HSE06 on r²SCAN geometries run on Ga-Zn-O in the amorphous phase (Ga:Zn at. ratio 1:1), H atom (neighbours Ga at 1.66 Å (which has 3 O), Zn at 1.73 Å (3 O); nearest O at 2.83 and 2.86 Å) at an O vacancy holding two H (charge +2; as one H on metal and a hydroxyl; the missing O was bonded to 2 Ga and 1 Zn; nearest metals Zn at 1.7 Å, Ga at 1.8 Å, Ga at 3.0 Å, Ga at 3.1 Å and Ga at 3.6 Å) (remark: such values missed their lab check, which had only other elements; a learned potential made the glass; includes a lasting rearrangement of the glass) finished: ²H C_Q = 0.068 MHz, quadrupolar asymmetry parameter η_Q = 0.43
r²SCAN run on amorphous In-Ga oxide (In:Ga = 1:1), H atom (neighbours In at 1.78 Å (which has 4 O); nearest O at 2.85 and 2.88 Å) at an O vacancy holding one H (charge -1; as H on metal; the missing O was bonded to 2 In and 2 Ga; nearest metals Ga at 2.3 Å, In at 2.3 Å, Ga at 2.5 Å, In at 2.7 Å and Ga at 2.8 Å) (remark: such values missed their lab check, which had only other elements; a learned potential made the glass; it may ionize in a larger cell; metals trap two of the electrons, and in HSE06 such forms are almost never as stable as charge +1) finished: ²H C_Q = 0.054 MHz, quadrupolar asymmetry parameter η_Q = 0.06
r²SCAN run on In-Ga-O in the amorphous phase (In:Ga at. ratio 3:1), H atom (of a hydroxyl; nearest O at 1.000 and 1.73 Å; its O has Ga at 2.05 Å (which has 5 O), In at 2.20 Å (6 O), In at 2.47 Å (5 O)) at interstitial H (charge +1; as a hydroxyl; nearest metals Ga at 2.4 Å, In at 2.6 Å, In at 2.7 Å, In at 2.9 Å and In at 3.1 Å) (remark: such values missed their lab check, which had only other elements; a learned potential made the glass) finished: ²H C_Q = 0.194 MHz, quadrupolar asymmetry parameter η_Q = 0.04
r²SCAN run on In-Zn-O in the amorphous phase (In:Zn at. ratio 1:2), H atom (neighbours Zn at 1.69 Å (which has 4 O), Zn at 1.71 Å (3 O), Zn at 2.15 Å (4 O); nearest O at 2.67 and 2.73 Å) at an O vacancy holding one H (charge +1; as H on metal; the missing O was bonded to 1 In and 3 Zn; nearest metals Zn at 1.7 Å, Zn at 2.0 Å, Zn at 2.3 Å, In at 2.8 Å and In at 3.1 Å) (remark: such values missed their lab check, which had only other elements; a learned potential made the glass; includes a lasting rearrangement of the glass; the sign means little, as η is near 1) finished: ²H C_Q = -0.043 MHz, quadrupolar asymmetry parameter η_Q = 0.94
LAK on r²SCAN geometries run on amorphous multicomponent oxide with In, Ga and Zn cations in a mole ratio of 1:4:1, H atom (of a hydroxyl; nearest O at 0.974 and 2.26 Å; its O has Ga at 1.93 Å (which has 4 O), In at 2.21 Å (5 O)) at interstitial H (charge +1; as a hydroxyl; nearest metals Ga at 2.4 Å, Ga at 2.6 Å, In at 2.6 Å, Zn at 2.8 Å and In at 3.3 Å) (remark: such values missed their lab check, which had only other elements; a learned potential made the glass; includes a lasting rearrangement of the glass) finished: ²H C_Q = 0.273 MHz, quadrupolar asymmetry parameter η_Q = 0.07
HSE06 on r²SCAN geometries run on amorphous Ga-Zn oxide (Ga:Zn = 5:1), H atom (neighbours Ga at 1.62 Å (which has 3 O), Ga at 1.75 Å (4 O); nearest O at 2.46 and 2.52 Å; H at 2.13 Å) at an O vacancy holding two H (charge 0; as two H on metals; the missing O was bonded to 3 Ga; nearest metals Ga at 1.7 Å, Ga at 1.9 Å, Ga at 2.3 Å, Ga at 3.3 Å and Ga at 3.4 Å) (remark: such values missed their lab check, which had only other elements; a learned potential made the glass) finished: ²H C_Q = 0.089 MHz, quadrupolar asymmetry parameter η_Q = 0.33
HSE06 on r²SCAN geometries run on In-Zn-O in the amorphous phase (In:Zn at. ratio 1:1), H atom (neighbours Zn at 1.70 Å (which has 4 O), Zn at 1.83 Å (4 O); nearest O at 2.60 and 2.76 Å) at interstitial H (charge -1; as H on metal; nearest metals Zn at 1.7 Å, Zn at 1.8 Å, Zn at 2.8 Å, Zn at 3.1 Å and In at 3.5 Å) (remark: such values missed their lab check, which had only other elements; a learned potential made the glass; usually not the lowest form at this charge) finished: ²H C_Q = 0.036 MHz, quadrupolar asymmetry parameter η_Q = 0.89
HSE06 on r²SCAN geometries run on amorphous In-Zn oxide (In:Zn = 2:1), H atom (of a hydroxyl; nearest O at 0.971 and 2.13 Å; its O has In at 2.25 Å (which has 5 O), In at 2.29 Å (6 O), In at 2.32 Å (6 O)) at interstitial H (charge +1; as a hydroxyl; nearest metals Zn at 2.4 Å, In at 2.6 Å, Zn at 2.8 Å, In at 2.9 Å and In at 2.9 Å) (remark: such values missed their lab check, which had only other elements; a learned potential made the glass) finished: ²H C_Q = 0.281 MHz, quadrupolar asymmetry parameter η_Q = 0.08
r²SCAN run on amorphous form of InGaZnO4, H atom (of a hydroxyl; nearest O at 0.965 and 2.56 Å; its O has In at 2.21 Å (which has 6 O), In at 2.22 Å (6 O), Ga at 2.23 Å (5 O)) at interstitial H (charge +1; as a hydroxyl; nearest metals Ga at 2.6 Å, In at 2.7 Å, In at 2.7 Å, Ga at 3.0 Å and Zn at 3.4 Å) (remark: such values missed their lab check, which had only other elements; a learned potential made the glass; includes a lasting rearrangement of the glass) finished: ²H C_Q = 0.306 MHz, quadrupolar asymmetry parameter η_Q = 0.03
r²SCAN run on amorphous In-Ga oxide (In:Ga = 2:1), H atom (neighbours Ga at 1.72 Å (which has 4 O), In at 2.01 Å (4 O); nearest O at 2.48 and 2.56 Å) at an O vacancy with one H 4.4 Å away (charge +1; as H on metal; the missing O was bonded to 1 In and 2 Ga; the metals nearest to the vacant site are Ga at 2.1 Å, Ga at 2.5 Å, In at 2.7 Å, In at 3.1 Å and Ga at 3.2 Å) (remark: such values missed their lab check, which had only other elements; a learned potential made the glass) finished: ²H C_Q = 0.058 MHz, quadrupolar asymmetry parameter η_Q = 0.17
r²SCAN run on amorphous multicomponent oxide with In, Ga and Zn cations in a mole ratio of 2:3:1, H atom (neighbours Ga at 1.62 Å (which has 3 O), Ga at 2.16 Å (5 O); nearest O at 2.55 and 2.60 Å) at an O vacancy holding one H (charge +1; as H on metal; the missing O was bonded to 2 In and 2 Ga; nearest metals Ga at 1.9 Å, Ga at 2.2 Å, In at 2.4 Å, In at 2.4 Å and Zn at 3.5 Å) (remark: such values missed their lab check, which had only other elements; a learned potential made the glass) finished: ²H C_Q = 0.069 MHz, quadrupolar asymmetry parameter η_Q = 0.03
r²SCAN run on amorphous multicomponent oxide with In, Ga and Zn cations in a mole ratio of 2:1:1, H atom (neighbours Ga at 1.61 Å (which has 5 O); nearest O at 2.53 and 2.60 Å) at interstitial H (charge -1; as H on metal; nearest metals Ga at 1.6 Å, In at 2.6 Å, Ga at 2.7 Å, Zn at 2.7 Å and Ga at 2.8 Å) (remark: such values missed their lab check, which had only other elements; a learned potential made the glass; usually not the lowest form at this charge) finished: ²H C_Q = 0.058 MHz, quadrupolar asymmetry parameter η_Q = 0.09